DFT results

## sapphire (alumina), C_{Al}-Ge_{Al}, charge -1, spin 1/2, about C3 symmetry, nucleus: O with 4 Al at 1.89 to 2.00 Å, 2.67 Å from the atom with the most spin, mean of 3 alike
PBEsol on HSE06 geometries results
remark: this charge is never the stable one
¹⁷O A_iso: -34.4 MHz
¹⁷O anisotropic hfi parameter (A∥ − a)/2: -6.28 MHz
nuclear quadrupole coupling constant of ¹⁷O: 1.92 MHz
N↑ − N↓ in the atom's Voronoi cell: 0.051 electrons

## baddeleyite-type hafnium oxide, Si_{Hf}-Zr_{Hf}, charge -1, spin 1/2, about C1 symmetry, nucleus: O with 3 Hf at 2.07 to 2.13 Å, 2.75 Å from the atom with the most spin
r2SCAN on HSE06 geometries results
remark: in a test radical the isotropic part was over 25% off the all-electron value
¹⁷O A_iso: -49.7 MHz
¹⁷O anisotropic hfi parameter (A∥ − a)/2: -4.83 MHz

## baddeleyite (zirconia), Nb_{Zr}-V_{O}, charge +2, spin 1/2, on the O site with 3 Zr at a mean 2.09 Å, about C1 symmetry, nucleus: O with 1 Nb at 2.00 Å and 3 Zr at 2.19 to 2.32 Å, 2.0 Å from the atom with the most spin
r2SCAN on HSE06 geometries results
remark: in a test radical the isotropic part was over 25% off the all-electron value
¹⁷O A_iso: -9.03 MHz
¹⁷O anisotropic hfi parameter (A∥ − a)/2: -4.59 MHz